1. Cu1 O4 W1 (P2$_1$/c): r²SCAN+U mean Bader basin volume V$_{Bader}$ of Cu 9.4 Å^3, mean Bader basin volume V$_{Bader}$ of W 8.6 Å^3, mean Bader basin volume V$_{Bader}$ of O 12.0 Å^3
2. Bi1 Ca1 Ga2 O6 (R3): DFT (r2SCAN) band gap pressure coefficient -1.2 meV/GPa, calculated band gap volume deformation potential 0.17 eV, calculated change in the smallest direct energy gap per unit volumetric strain -0.02 eV, log-log slope of magnetic moment versus volume 0.58, bulk modulus (K) 142 GPa
3. Ba1 Cu1 La1 O6 Ru1 (P1): DFT (r2SCAN) splitting between the top valence band and the next same-spin band 0.10 eV
4. Ge1 In1 Pd5 (P4/mmm): DFT (r2SCAN) PDOS(E$_F$) of palladium 4d orbitals per eV per atom of Pd 0.17, PDOS(E$_F$) of indium 5s orbitals per eV per atom of In 0.14, PDOS(E$_F$) of indium 5p orbitals per eV per atom of In 0.20, PDOS(E$_F$) of germanium 4s orbitals per eV per atom of Ge 0.041, PDOS(E$_F$) of germanium 4p orbitals per eV per atom of Ge 0.39
5. Zr2PdCu3Al2 (P3m1): DFT (r2SCAN) mean Bader basin volume V$_{Bader}$ of Zr 14.3 Å^3, mean Bader basin volume V$_{Bader}$ of Pd 23.4 Å^3, mean Bader basin volume V$_{Bader}$ of Cu 17.9 Å^3, mean Bader basin volume V$_{Bader}$ of Al 10.3 Å^3
6. C9H14BrN (P21): r²SCAN+rVV10 carbon 2p occupation number per atom 2.9, occupied C 2p band center relative to the valence band maximum -4.19 eV, hydrogen 1s occupation number per atom 0.6, occupied H 1s band center relative to the valence band maximum -5.26 eV, nitrogen 2p occupation number per atom 3.9, occupied N 2p band center relative to the valence band maximum -7.74 eV
7. C4H16Cl4CuN2O2 (C2/c): hybrid DFT (HSE06) calculated minimum direct band gap 3.15 eV
8. Co1 N1 Sr1 (Pnma): DFT (r2SCAN) magnetic polarization J 0.38 T, P(E$_F$) -55 %
9. Ca1 In6 Sn2 (P$\bar{3}$m1): DFT (r2SCAN) DOS at E$_F$ 0.42 per eV per atom
10. AgNi2F6 (P-1): r²SCAN+U elastic constant C$_{45}$ 0.8 GPa, elastic constant C$_{46}$ -0.6 GPa, elastic constant C$_{56}$ 0.5 GPa
11. Cd2 S4 Sn1 (I$\bar{4}$): hybrid DFT (HSE06) calculated E$_g$ 2.4 eV
12. C$_{13}$H$_{17}$NOS (P$\bar{1}$): r²SCAN+rVV10 mean Bader basin volume V$_{Bader}$ of C 9.5 Å^3, mean Bader basin volume V$_{Bader}$ of H 6.5 Å^3, mean Bader basin volume V$_{Bader}$ of O 13.3 Å^3, mean Bader basin volume V$_{Bader}$ of N 10.6 Å^3, mean Bader basin volume V$_{Bader}$ of S 31.5 Å^3